| compound | case | functional | remark | result | observed |
|---|---|---|---|---|---|
| polar orthorhombic (Pca21) ZrO2 with Sr on 6.25% of the cation sites and Mo on 6.25% of the cation sites | stress-free, one quasi-random Zr28Sr2Mo2O64 cell | r2SCAN+rVV10 | not checked against measurements | computed band gap (counting any defect levels) 2.29 eV | - |
| Ge-doped wurtzite Al0.67Sc0.33N with Ge on 18.8% of cation sites and charge-compensating vacancies on 6.25% of cation sites | zero stress, one Al20Sc16Ge9N48 SQS supercell, coherent switching path through the planar layered-hexagonal structure | HSE06 on r2SCAN+rVV10 geometries | - | computed band gap (at the transition state) 3.12 eV | - |
| monoclinic (P21/c) Hf0.5Zr0.5O2 with Ba on 3.12% of the cation sites and compensating vacancies on 1.56% of the O sites | clamped to the polar phase's (111) plane at 0% biaxial strain, in its own lowest orientation, one quasi-random Zr16Hf15BaO63 cell | r2SCAN+rVV10 | not checked against measurements; the monoclinic phase is strongly distorted | computed band gap (counting any defect levels) 4.11 eV | - |
| AlN with 16.7% cation-site Sc doping in the layered-hexagonal (h-BN-type) phase, layers held planar | on a wurtzite-phase (0001) template at -1% epitaxial strain, single quasirandom Al40Sc8N48 supercell | HSE06 on r2SCAN+rVV10 geometries | this method missed its lab check | computed band gap (counting any defect levels) 3.22 eV | - |
| van der Waals stack of two oppositely oriented HfSe2 monolayers in the AbC AcB arrangement | out-of-plane pressure of 1 GPa, stacking labeled bottom to top, anions in uppercase | rev-vdW-DF2 | not checked against measurements | computed band gap 0.41 eV | - |
| polar Pca2₁ phase of Hf0.5Zr0.5O2 with 3.12 cat.% Zn and compensating vacancies on 1.56% of O sites | (111) epitaxial film, 0% biaxial strain, alloy modeled by one Zr16Hf15ZnO63 SQS | DFT-LDA | not checked against measurements | computed band gap (counting any defect levels) 3.52 eV | - |
| polar Pca2₁ phase of HfO2 with 3.12 cat.% Ni and compensating vacancies on 1.56% of O sites | stress-free, one Hf31NiO63 SQS, homogeneous ferroelectric reversal along the tetragonal-mediated path | HSE06 on r2SCAN+rVV10 geometries | the tetragonal structure is distorted | computed band gap (at the transition state) 5.14 eV | - |
| polar orthorhombic (Pca21) HfO2 with Sr on 6.25% of the cation sites and compensating vacancies on 3.12% of the O sites, with the dopants filling adjacent cation planes in turn, normal to the polar phase's b axis | stress-free, Hf30Sr2O62 cell | HSE06 hybrid DFT | not checked against measurements | computed band gap (counting any defect levels) 5.08 eV | - |
| B-doped wurtzite GaN with B on 6.25% of cation sites | zero stress, one Ga45B3N48 SQS supercell, best unconstrained minimum-energy path found for switching 48 f.u. | HSE06 on r2SCAN+rVV10 geometries | - | computed band gap (at the transition state) 3.27 eV | - |
| t-Hf0.5Zr0.5O2 (space group P42/nmc) co-doped with 12.5% Al and 6.25% Si on cation sites plus 3.12% compensating V_O per O site | fully relaxed, single Hf13Zr13Al4Si2O62 SQS | HSE06 on r2SCAN+rVV10 geometries | not checked against measurements; the tetragonal cell is distorted, and is tetragonal only on average | computed band gap (counting any defect levels) 5.70 eV | - |
| 8-formula-unit perovskite SrTiO3 cell containing 2 Al in place of Ti and 1 vacant O site | lowest arrangement found, stress-free, space group Amm2 | DD-PBE0 on r2SCAN+rVV10 geometries | not checked against measurements; its symmetry isn't settled | computed band gap 3.25 eV | - |
| rock-salt CaO | - | GGA-PBEsol | this method missed its lab check | computed band gap 3.54 eV | band gap 7.0 eV (NaCl type, approximate value) |
| HfO2 in the orthorhombic Pbcn structure with 6.25% Si substitution on the cation sublattice | in-plane lattice fixed to the polar phase's (111) plane at +1% biaxial strain, most stable orientation of this phase, one Hf30Si2O64 special quasirandom structure | HSE06 on r2SCAN+rVV10 geometries | not checked against measurements | computed band gap (counting any defect levels) 6.45 eV | - |
| Hf0.5Zr0.5O2 in the orthorhombic Pbcn structure with 37.5% Ti substitution on the cation sublattice | fully relaxed, single Ti12Hf10Zr10O64 SQS | HSE06 on r2SCAN+rVV10 geometries | not checked against measurements | computed band gap (counting any defect levels) 4.66 eV | - |
| rutile TiO2 with 1 Ti replaced by Gd and 1 O by F in a supercell of 8 formula units | lowest-energy configuration found, zero stress, space group P1 | DD-PBE0 on r2SCAN+rVV10 geometries | not checked against measurements; 4f levels left out | computed band gap 3.69 eV | - |
| 1L-GaTe (GaSe type) on polar 1L α-In2Se3 | 1×1 on 1×1 cells, the polar layer strained to fit, the polar layer's dipole away from GaSe-type GaTe, which lies on its sixfold side | HSE06 on r2SCAN+rVV10 geometries | not checked against measurements | computed band gap 0.48 eV | - |